DFT results

ligand redistribution SiH2Cl2(g) + AlI3(g) → SiHCl2I(g) + AlHI2(g); r2SCAN-D4//ωB97X-D3(BJ) (remark: not checked against measurements); Δ_rH(298 K) 63.4 kJ mol⁻¹